First-principles data

Na2HgOBr2 (Cmcm, No. 63) | r2SCAN+rVV10 | E_f -1.30 eV/atom